Calculated properties

Ca6Pb2NF (space group Fm-3m, No. 225) by SevenNet-0 (machine-learned potential) => polycrystalline longitudinal elastic wave velocity vl 3.262 km/s, polycrystalline shear wave velocity 1.472 km/s, ΘD (elastic) 169.5 K
RuNi7 (space group Fm-3m) by SevenNet-0 (machine-learned potential) => polycrystalline longitudinal elastic wave velocity vl 6.083 km/s, polycrystalline shear wave velocity 2.852 km/s, ΘD (elastic) 426.4 K
RhNiAg4 (space group Pmmm, No. 47) by PBEsol => polycrystalline longitudinal elastic wave velocity vl 4.442 km/s, polycrystalline shear wave velocity 2.075 km/s, ΘD (elastic) 281.6 K
TaW2N3 (space group R32) by PBEsol => polycrystalline longitudinal elastic wave velocity vl 6.471 km/s, polycrystalline shear wave velocity 3.592 km/s, ΘD (elastic) 548.5 K
Sr8RuPt3 (space group Pm-3m) by MACE-MPA-0 (machine-learned potential) => polycrystalline longitudinal elastic wave velocity vl 2.931 km/s, polycrystalline shear wave velocity 1.525 km/s, ΘD (elastic) 156.6 K
RhSn2 (space group Fm-3m, No. 225) by SevenNet-0 (machine-learned potential) => polycrystalline longitudinal elastic wave velocity vl 3.519 km/s, polycrystalline shear wave velocity 1.334 km/s, ΘD (elastic) 160.5 K
half-Heusler TiPtGe (space group F-43m, No. 216) by r²SCAN => polycrystalline longitudinal elastic wave velocity vl 5.092 km/s, polycrystalline shear wave velocity 2.605 km/s, ΘD (elastic) 334.3 K
Cu4Ni2Sn3Sb3 (space group R32) by HSE06 => polycrystalline longitudinal elastic wave velocity vl 4.125 km/s, polycrystalline shear wave velocity 2.039 km/s, ΘD (elastic) 258.8 K
Cu2CdSiSeSTe2 (space group P1, No. 1) by HISS => polycrystalline longitudinal elastic wave velocity vl 4.218 km/s, polycrystalline shear wave velocity 2.232 km/s, ΘD (elastic) 256.8 K
LiNbOsSi (space group F-43m, No. 216) by SevenNet-l3i5+D3(BJ) (machine-learned potential) => polycrystalline longitudinal elastic wave velocity vl 6.583 km/s, polycrystalline shear wave velocity 1.543 km/s, ΘD (elastic) 218.5 K
MgScIrSi (space group F-43m, No. 216) by PET-OMat-S (machine-learned potential) => polycrystalline longitudinal elastic wave velocity vl 4.999 km/s, polycrystalline shear wave velocity 2.382 km/s, ΘD (elastic) 319.0 K
Mn2Pt3Cu (space group P4/mmm, No. 123) by r²SCAN => polycrystalline longitudinal elastic wave velocity vl 4.434 km/s, polycrystalline shear wave velocity 2.307 km/s, ΘD (elastic) 316.6 K
Al5P2As3 (space group Imm2) by PBEsol => polycrystalline longitudinal elastic wave velocity vl 6.462 km/s, polycrystalline shear wave velocity 3.619 km/s, ΘD (elastic) 429.0 K
ordered KAuSe0.5S0.5 (space group Pmc21, No. 26) by PBEsol => polycrystalline longitudinal elastic wave velocity vl 1.848 km/s, polycrystalline shear wave velocity 0.915 km/s, ΘD (elastic) 96.67 K
Nb6PtAu (space group Pm-3, No. 200) by PBEsol => polycrystalline longitudinal elastic wave velocity vl 5.302 km/s, polycrystalline shear wave velocity 2.684 km/s, ΘD (elastic) 347.9 K
Ba2SrPbPt2O6 (space group Cm, No. 8) by PBEsol => polycrystalline longitudinal elastic wave velocity vl 4.271 km/s, polycrystalline shear wave velocity 2.235 km/s, ΘD (elastic) 294.0 K